the reaction CH2CCHC(CH2)O* + O* → CH2C(O)CHCCH* + OH* on Mo(110) / rev-vdW-DF2 (remark: not checked against measurements) / ΔE$_{r}$ (each adsorbed species calculated separately): 0.32 eV
Ni on the Ru site at the Σ3 (111)[1$\bar{1}$0] symmetric tilt grain boundary of CsCl-type RuAl, solute concentration per unit boundary area: 1.62 nm⁻² / PBEsol + Landauer transport (remark: the same calculation in r2SCAN missed its lab check on pure metals' clean boundaries; the solute hardly binds there; the solute's site lies off the boundary plane; may not be converged) / segregation-induced change in GB specific resistance: -0.19 fΩ m² / area-specific resistance: 1.31 fΩ m² / 1 − T̄ (T̄ = mean electron transmission probability): 64.5 % / G/A (Landauer): 0.4937 ×10¹⁵ S/m²
rutile TiO2 with 2 Sc for Ti and 1 O vacancy in 8 formula units, lowest arrangement found, (101) film clamped to the lattice of SnO2, space group P1 / LDA (remark: not checked against measurements) / deformation energy vs. the unstressed lattice: 59.7 meV per formula unit / average in-plane stress (tensile positive): 8.5 GPa / in-plane misfit strain from the basal lattice constant (tensile positive): 2.80 % / in-plane strain imposed via lattice parameter c (positive = tensile): 5.59 %
CoF adsorbed on Co(0001) / rev-vdW-DF2 / shortest Co-Co bond length at the adsorbate/surface interface: 2.28 Å / length of the Co–F bond in the adsorbed state: 1.75 Å
clean Pt(111) surface, reaction MoO2Cl2 → MoO2Cl* + Cl* at a full inhibitor layer of butanethiol (bound by BuSH → C4H9S* + ½ H2; 5.4 per nm²), 1.67 nm² supercell / rev-vdW-DF2//r2SCAN+rVV10 (remark: not checked against measurements) / reaction energy from the separated reactants to the adsorbed products: 0.99 eV
aqueous-phase ligand exchange [Ce(HO$_{2}$)$_{2}$(H$_{2}$O)$_{5}$]²⁺ + HO$_{2}$⁻ → [Ce(HO$_{2}$)$_{3}$(H$_{2}$O)$_{4}$]⁺ + H$_{2}$O, ligand, in any protonation state: peroxide / r2SCAN-D4/SMD//B3LYP-D4 with 12 explicit outer waters (remark: the same calculation in ωB97M-V/SMD missed its lab check; the method's mean absolute error on like measurements is 1.9 log units) / log K for binding at 25 °C: 8.6
amorphous Al$_{2}$O$_{3}$ film on amorphous InGa$_{3}$Zn$_{2}$O$_{8}$, Al atom (bonded to 5 O at 1.79 to 1.98 Å; 5.5 Å into the amorphous Al2O3 from the interface) in a stack / PBEsol ΔSCF on HSE06 geometries (remark: atoms' shifts narrowly missed their lab check; one small model of the interface; the frozen core made Al's shifts 12% off in test molecules) / Al 2p BE shift (reference: mean peak position inside the amorphous Al$_{2}$O$_{3}$ film): -0.02 eV / ΔE$_{B}$(Al 2p, initial state) relative to the amorphous Al$_{2}$O$_{3}$ interior mean: -0.02 eV / final-state (relaxation) component of the Al 2p chemical shift referenced to the mean peak position inside the amorphous Al$_{2}$O$_{3}$: 0.00 eV
RuH$_{2}$(PF$_{3}$)$_{3}$(a) → RuH(PF$_{3}$)$_{3}$(a) + H(a) on the Ru(0001) facet / harmonic transition-state theory on rev-vdW-DF2 (remark: this method missed its lab check on barriers) / log10 k$_{f}$(200 °C) in s⁻¹: 11.6 / log10 k$_{f}$(300 °C) in s⁻¹: 11.8 / log10 k$_{f}$(400 °C) in s⁻¹: 12.0 / log₁₀(k_−1/s⁻¹), reverse step, per site with θ = 1 for each reacting adsorbate, T = 300 °C: 10.2
monoclinic HfO$_{2}$ (P2$_{1}$/c, no. 14), hydrogen interstitial neighboring a zirconium substitutional on hafnium, net magnetization 1 μB (q = 0), 0 μB (q = -1), metastable geometry for q = 0 / HSE06 (remark: one charge is never the lowest (negative U)) / charge-state transition level (0/−) referenced to the VBM: 2.61 eV / charge-state transition level (0/−) under the CBM: 3.11 eV
tetragonal P4mm BaTiO$_{3}$(001) ferroelectric capacitor with Al(001) electrodes under short-circuit boundary conditions, 17 cation planes thick, ending in TiO2, fcc Al strained to fit the film, abrupt single-domain model, at the interface that the polarization points toward / r2SCAN+rVV10 (remark: not checked against measurements) / interface distance d from the film's terminal cations to the electrode's first atomic layer: 1.99 Å / buckling of the first electrode layer: 0.00 Å / areal Bader charge density of the nearer half of the electrode: 6.11 e/nm² / average net Bader charge of the outermost O in the film: -1.48 e / Δz$_{max}$ of the film's O beyond its outermost cations: 0.11 Å
CHC(CH)N adsorbed on Si-terminated CoSi2(111) / rev-vdW-DF2 / net Bader charge of the adsorbate: -2.57 e / ΔΦ (after minus before adsorption) at one adsorbate per 1.12 nm²: -0.32 eV / largest harmonic frequency of the adsorbed species: 3062 cm⁻¹
InGaZnO$_{4}$ (P2/m, no. 10), fluorine interstitial neighboring a fluorine substitutional on oxygen, Ga and Zn ordered in rows, charge +2, spin 1, on the O site with 2 Ga and 2 Zn at a mean 1.99 Å, about C1 symmetry, nucleus: Ga with 5 O at 1.87 to 2.07 Å, 1.94 Å from the atom with the most spin / HSE06 (remark: the defect's images may have set the spin's place) / C$_{Q}$(⁶⁹Ga): 19.7 MHz / quadrupolar asymmetry parameter η$_{Q}$: 0.63 / atomic spin population (Voronoi partitioning): -0.009 electrons / integrated s spin density inside the atomic PAW sphere: -0.004 electrons / l = 1 component of the spin population in the atom's PAW sphere: -0.008 electrons